Simulation summary

Task: estimate the GGA-PBEsol result for ordered BaHf$_{0.5}$Ti$_{0.5}$O$_{3}$ in Fm$\bar{3}$m.
Answer: net spin moment 0.00 Bohr magnetons per atom